Computed values

| formula | case | functional | remark | BE(Hf 4f7/2) relative to E_vac of the surface prior to adsorption (single-line experimental calibration) [eV] |
|---|---|---|---|---|
| bare monoclinic HfO2(-111) | surface Hf atom (bonded to 6 O, and to N of the adsorbate; 0.9 Å below the adsorbate-free surface's top heavy atom; one of 2 alike) beside the adsorbed product of the step SiH(NMe2)3 → SiH(NMe2)2* + NMe2*, coverage 0.76 per nm² | r²SCAN ΔSCF on r²SCAN+rVV10 geometries | its lab check passed, but had no case like this; its calibration, in a metal, may not carry over; the product may have lower forms; less sure for a transition metal in a compound | 21.79 |